Simulation summary

According to RPBE+D4, Mg_Cu at the θ-CuAl₂(001) (Al-terminated)/bilayer-graphene coincidence interface (solute density one per 1.08 nm², 3:20 coincidence cell, 15° rotation, graphene strained by 3.5% and -0.4%) (remark: the same calculation in r2SCAN missed its lab check; an idealized interface, with no sites tried inside the graphene; its dispersion energy is unsure; its electronic state is unsure; a lower, rearranged form isn't counted; may depend strongly on the coverage; a lower, rearranged form on a fracture surface isn't counted) has a change in ideal work of separation per segregant atom, Rice-Wang thermodynamic model, segregant on the CuAl₂ fracture surface (negative if embrittling) of -0.20 eV.
At the HSE06 on r²SCAN+rVV10 geometries level, a HfS₂-supported HfSSe layer (Se-Hf-S upward) in AbC AcB registry (site letters run upward, cations lowercase and anions uppercase, layers constrained to equal in-plane lattice constants) (remark: not checked against measurements) shows an E_VBM(Γ) − E_vac (top side) of -6.257 eV, a proportion of the valence-band-edge state localised in layer 1 from the bottom of 0.00 %, a proportion of the valence-band-edge state localised in layer 2 from the bottom of 100 %, a conduction band edge at M with respect to the vacuum level above the slab of -4.846 eV, a CBM weight on layer 1 from the bottom of 29 % and a CBM weight on layer 2 from the bottom of 71 %.
According to HSE, nitrogen vacancy near the SiO₂/GaN(11̄00) interface (distance from interface 1 into GaN = 3.3 Å, 4 bonds to Ga) (remark: one site in one model) has a net magnetic moment (spin only) in charge state +3 of 0.00 μ_B and a minimum Ga–Ga distance across the vacancy (q = +3) of 3.79 angstrom.
According to HSE06 ΔSCF on r²SCAN geometries, a Zn atom (neighbours O at 1.92, 2.04 and 2.07 Å; H at 1.65 Å; nearest metal Zn at 3.22 Å; 1.65 Å from the defect) at an O vacancy holding one H (charge -1; as H on metal; the missing O was bonded to 3 In and 1 Zn; nearest metals In at 2.1 Å, In at 2.1 Å, Zn at 2.2 Å, In at 2.6 Å and Zn at 3.7 Å) in a-In–Ga–Zn–O with cation ratio In:Ga:Zn = 10:1:1 (remark: not checked against measurements; a learned potential made the glass; it may ionize in a larger cell; metals trap two of the electrons, and in HSE06 such forms are almost never as stable as charge +1; without the cell's charged background, about 0.2 eV higher per unit of positive charge) has a ΔBE(Zn 2p) relative to the Zn mean in the defect-free film of 0.13 eV.
At the PBE0-D3(BJ) on r²SCAN+rVV10 geometries level, one HF molecule in amorphous SiO_x (x = 1.75) in a supercell of composition Si₄₀O₇₀ (in the limiting constriction of one cell, whose centre lies 2.72 Å from the nearest atom of the undistorted network, shortest contact 2.05 Å for H···O) (remark: not checked against measurements; the glass is a bond-switching model) shows a permeation barrier (highest point on the lowest-barrier path through the glass, relative to the free gas) of -0.15 eV and an E_TS − E_min for diffusion (TS: highest point of the easiest path through the glass, min: lowest-energy site) of 0.39 eV.
At the PW6B95-D3(BJ)//ωB97X-D3(BJ) level, the Mo(OH)₂Cl₂···H₂O precursor complex on the gas-phase protolysis pathway to Mo(OH)₃Cl + HCl (on the triplet surface) (remark: not checked against measurements) shows an enthalpy at 298 K with respect to the infinitely separated reactants of -84.8 kJ mol⁻¹.
According to r²SCAN molecular dynamics, a lattice F atom given an initial recoil energy in AlF₃ (aluminum trifluoride) (176-atom α-AlF₃ supercell at 0 K, 2-fold Al-coordinated recoil atom, direction ≈ [101̄0] + 3°, 49° to the nearest bond, b = 0.3 Å for the F atom 5.0 Å ahead) has a highest kinetic energy reached by any atom except the primary knock-on atom after a recoil of 11.9 eV of 3.3 eV, a highest kinetic energy reached by any atom except the primary knock-on atom after a recoil of 14.3 eV of 4.3 eV, a highest kinetic energy reached by any atom except the primary knock-on atom after a recoil of 17.2 eV of 5.7 eV, a highest kinetic energy reached by any atom except the primary knock-on atom after a recoil of 20.6 eV of 7.2 eV, a highest kinetic energy reached by any atom except the primary knock-on atom after a recoil of 24.8 eV of 9.3 eV and a highest kinetic energy reached by any atom except the primary knock-on atom after a recoil of 27.1 eV of 10.5 eV.
At the HSE level, a F atom occupying an O lattice site next to a La atom occupying a Zr lattice site in monoclinic zirconium oxide [No. 14] (charge +1, spin 1/2, on the O site with 3 Zr at a mean 2.09 Å, about C1 symmetry, nucleus: F with 2 Zr at 2.10 to 2.25 Å and 1 La at 2.32 Å, part of the defect, 3.11 Å from the atom with the most spin) (remark: a lower, rearranged state exists; in a test radical the isotropic part was over 25% off the all-electron value) shows a principal value of A(¹⁹F) with the smallest magnitude of -0.90 MHz, a principal fluorine-19 hyperfine coupling of intermediate magnitude of -2.02 MHz, a largest-magnitude principal value of the ¹⁹F hyperfine tensor of 2.46 MHz and a core-polarization contribution to the isotropic ¹⁹F hyperfine constant of 0.02 MHz.
At the rev-vdW-DF2 level, Co_3 cluster on the bare (0001) surface of hexagonal La₂O₃ (adsorbed without reacting with the surface) (remark: the same calculation in r2SCAN+rVV10 missed its lab check) shows a heaped or upright minus flat-lying energy difference of 0.65 eV.
According to r²SCAN molecular dynamics, the recoil ejection of GaF from the surface of rearranged form of bare β-Ga2O3(010), then modified (O replaced by 2 F: 0.7 per nm²) (one trajectory at a recoil energy of 16.23 eV, collective outward-normal kick to GaF including bridging ligands, 3 Ga-O and 1 F-Ga surface bonds, Ga 0.53 Å below the highest atom, 1.37 nm² cell, 0 K) has an upward displacement of the GaF after 87.95 fs of 3.51 angstrom, an upward displacement of the GaF after 106.66 fs of 4.03 angstrom and an upward displacement of the GaF after 123.94 fs of 4.51 angstrom.
At the LC-ωPBE-D3(BJ)/SMD//B3LYP-D4 with no outer waters level, the aqueous conversion of [Sn(C2H3N3)2(H2O)3]²⁺ (roughly square pyramidal, singlet, ligand bound by 2 ring N, protonated at ring N ×2) to [Sn(C2H3N3)2(H2O)2]²⁺ (seesaw, singlet, ligand bound by 2 ring N, protonated at ring N ×2) (balanced by liquid water; ligand, in any protonation state: 1,2,4-triazole) (remark: not checked against measurements) shows a ΔG° at 25 °C of -10.9 kJ mol⁻¹.
At the HSE06 on r²SCAN geometries level, a Ga atom (bonded to 4 O; to 5 O without the defect; 2.24 Å from the defect) at an O vacancy holding one H (charge -1; as H on metal; the missing O was bonded to 3 Ga; nearest metals Ga at 1.9 Å, Ga at 2.1 Å, Ga at 2.2 Å, Ga at 3.2 Å and Ga at 3.3 Å) in amorphous In-Ga oxide (In:Ga = 1:5) (remark: such values missed their lab check; a learned potential made the glass; metals trap two of the electrons, and in HSE06 such forms are almost never as stable as charge +1) shows a C_Q(⁷¹Ga) of 22.1 MHz.